When an As–Mn defect pair (AsN–MnGa) in hexagonal GaN (charge 0, spin 2, about C3v symmetry, nucleus: Ga with 3 N at 1.93 to 1.94 Å and 1 As at 2.30 Å, 3.86 Å from the atom with the most spin, mean of 3 alike) is calculated with PBEsol on HSE06 geometries, the quadrupole coupling eQVzz/h of ⁶⁹Ga is 8.17 MHz and the net spin on the atom (in its Voronoi cell) is 0.009 electrons.
When Li on Ga's site next to Ti on Ga's site in beta-Ga2O3 [C2/m] (charge +2, spin 3/2, on the Ga site with 4 O at a mean 1.84 Å and the Ga site with 6 O at a mean 2.00 Å, about Cs symmetry, nucleus: Ga with 6 O at 1.93 to 2.05 Å, 2.03 Å from the atom with the most spin, mean of 2 alike) is calculated with PBEsol on HSE06 geometries (remark: the ground state is unsure), the quadrupole coupling eQVzz/h of ⁶⁹Ga is 10.7 MHz and the net spin on the atom (in its Voronoi cell) is -0.007 electrons.